Calculated properties

* Ti dopant at the coincidence-site-lattice interface between Rh(111) and two stacked graphene sheets, solute on the most compressed Rh site, 0.81 nm² per solute atom, 13:16 surface-cell match, 13.9° rotation, graphene strain -1.6% and -1.6%: r2SCAN+rVV10 (remark: not checked against measurements; an idealized interface, with no sites tried inside the graphene) energy change on moving the solute from a substitutional site in bulk Rh to the segregation site -0.46 eV
* TaP (I41md, No. 109), freestanding (001) thin film (t = 1.14 nm), 8 atomic layers thick, inequivalent surfaces, Ta-terminated top covered by an ordered oxygen overlayer at 9 atoms nm⁻², T = 300 K, current ∥ the less conductive in-plane ⟨100⟩ axis: PBEsol on rescaled r2SCAN geometries (remark: not checked against measurements) Sharvin conductance per unit width with EF shifted by -0.2 eV 6.26 G₀/nm, Sharvin conductance per unit width with EF shifted by -0.1 eV 5.41 G₀/nm, Sharvin conductance per unit width with EF shifted by +0.1 eV 3.81 G₀/nm, Sharvin conductance per unit width with EF shifted by +0.2 eV 3.51 G₀/nm
* wurtzite AlN with Zn on 8.33% of the cation sites and Ti on 8.33% of the cation sites, (0001) film at 0% biaxial strain, one quasi-random Al40Zn4Ti4N48 cell, uniform polarization reversal through the layered hexagonal structure: LDA (remark: not checked against measurements) energy barrier for polarization reversal 323.9 meV per formula unit, ΔE(reversed − initial), same dopant site occupancy 3.1 meV per formula unit, Psp (half the switching charge along c) 131.5 μC/cm2
* MoP (P-6m2, No. 187), freestanding (0001) thin film (t = 1.11 nm), 7 atomic layers, Mo-terminated on both sides, ordered Cl adlayer of 5.5 atoms/nm² on the top surface, T = 300 K, transport along [1-100]: PBEsol on rescaled r2SCAN geometries (remark: not checked against measurements; the adsorbed atoms are so close that they probably repel and overlap) ballistic electrical conductance per unit transverse length 9.74 G₀/nm, ballistic conductance normalised to cross-sectional area 0.683 ×10¹⁵ S/m², ratio of ballistic conductance per cross-sectional area to that of the bulk 1.10, (σ/τ)/(σ/τ)_bulk at equal constant τ 0.504, fraction of the adsorbate-free film's ballistic conductance along the same lattice direction 0.981
* vanadium interstitial in amorphous Ni55W45, largest-void insertion with ionic relaxation, mean of the per-site values: PBEsol on r2SCAN geometries (remark: not checked against measurements; a learned potential made the glass) dissolution energy relative to bulk V -0.23 eV, dissolution energy at the saddle point of the lowest-barrier hop, relative to bulk V 2.23 eV
* MoHCp(CO)3 adsorbed on Mo(110) precovered with 11.4 O per nm², 1.75 nm² cell: optB88-vdW//rev-vdW-DF2 (remark: the same calculation in rev-vdW-DF2 missed its lab check on clean surfaces; a bond is so stretched that an adsorbate may be little more than its pieces; it may split as it lands; the layer has a lower arrangement that the search missed) chemisorption or physisorption energy (negative if bound) -2.78 eV
* Ge(100)-(2×1):I with one I on each dimer atom, etch step (*Ge)2(*GeI)GeI + HF(g) → (*Ge)2(*GeI)GeF + HI(g) (HF replacing I), cell area 1.28 nm²: HSE06-D3(BJ)//r2SCAN+rVV10 with a CCSD(T) cluster correction (remark: not checked against measurements) adsorption energy before reaction (negative if bound) -0.16 eV, net reaction energy including product desorption, relative to the separated reactants 0.74 eV, E(adsorbed products) − E(separated reactants) 0.35 eV, E_des(product) 0.39 eV
* gaseous La(NMe2)2(OH), name: bis(dimethylamido)(hydroxo)lanthanum: G0W0@ωB97X-D3(BJ)//ωB97X-D3(BJ) (remark: not checked against measurements) binding energy of the occupied level numbered 19 from the HOMO, degenerate sets counted once 24.9 eV, binding energy of the occupied level numbered 20 from the HOMO, degenerate sets counted once 26.6 eV, binding energy of the occupied level numbered 21 from the HOMO, degenerate sets counted once 26.9 eV, binding energy of the occupied level numbered 22 from the HOMO, degenerate sets counted once 29.0 eV
* a-InGaZnO (In:Ga:Zn = 1:3:6), Zn atom (bonded to 3 O and 1 H; to 4 O without the defect; 1.58 Å from the defect) at an O vacancy holding one H (charge -1; as H on metal; the missing O was bonded to 4 Zn; nearest metals Zn at 1.6 Å, Zn at 1.8 Å, Zn at 1.8 Å, Zn at 2.3 Å and Zn at 3.1 Å): LAK on r2SCAN geometries (remark: such values missed their lab check; a learned potential made the glass; metals trap two of the electrons, and in HSE06 such forms are almost never as stable as charge +1; the sign means little, as η is near 1) ⁶⁷Zn quadrupole coupling constant (C_Q) 9.8 MHz
* Ru/o-ZrO2/Ru stack in short circuit ((111)-oriented Pca2_1 film, (0001)-oriented metal), 6 cation planes thick, hcp Ru strained to fit the film, abrupt single-domain model, polarization counted from cubic fluorite, with 1/2 F added for each outermost cation at its top interface, polarized away from the top interface: PBEsol with a finer k-mesh on r2SCAN+rVV10 geometries (remark: not checked against measurements; includes any change in the interface's reconstruction) energy change from the stoichiometric interface (relative to F2 at 0 K, uncorrected) -3.02 eV per F added
* α-Al2O3, Pd substituting for Al (PdAl), net charge -1, spin quantum number 1, approx. C3 local symmetry: r2SCAN on HSE06 geometries N↑ − N↓ summed over all Al atoms 0.00 electrons, N↑ − N↓ summed over all O atoms 0.66 electrons, N↑ − N↓ summed over all Pd atoms 1.34 electrons
* pristine β-Si3N4(10-10), etch step *NH + HBr(g) → Br (on 1 Si) + *NH-H (HBr splitting its H-Br bond; once the site has reacted with 1 HBr), in-plane cell area of 1.32 nm²: r2SCAN+rVV10 (remark: other bonds change too) calculated band gap of the thin slab at the transition state, including surface states 2.05 eV
* InGaZnO4 (P2/m, No. 10), Hf–O complex (Hf_In–O_i), ordered cation arrangement, at the In site with 6 O nearest neighbours, mean distance 2.19 Å, net magnetization 0 μB in charge state +1 and 1 μB in charge state 0, metastable structure in charge state +1: r²SCAN (remark: a lower electronic state was found; one charge is never the lowest (negative U); from an extrapolated curve; such values missed their lab check) lattice relaxation energy in charge state 0, starting from the relaxed structure of charge state +1 2.74 eV, S (q = 0, from the q = +1 geometry) 85
* a-Si:H (10% H, H12Si108 cell), reaction Si-H + HCl → Si-Cl + H2 of one molecule with one Si-H bond, at one 1.49 Å bond picked as typical, with the attacked Si bonded to 2 H and 2 Si, and the leaving H to 1 Si, at the transition state: r2SCAN+rVV10 (remark: a learned potential made the glass) imag. freq. (rest of host fixed) 198 1/cm, Si(attacked)–H(leaving) distance 1.84 Å, interatomic distance from the attacked Si center to the Cl of the reacting molecule 3.41 Å, distance between the Cl of the molecule and the transferred H 1.84 Å, internuclear distance r between the leaving and transferred H atoms 0.82 Å
* Si (Fd-3m, No. 227), As substituting for Si at the vacancy-type Frank partial dislocation, Burgers vector 1/3⟨111⟩, line along ⟨110⟩, fault plane (111), core structure: 5/7 ring, with every atom fourfold, one defect per 15.4 Å of line: HSE06 on r2SCAN geometries (remark: the same calculation in r2SCAN missed its lab check) defect–dislocation interaction energy at defect charge q = +1, with attraction counted as positive 0.36 eV
* gaseous Y(CH3)Cp2: ωB97X-D3(BJ) total dipole moment 1.69 D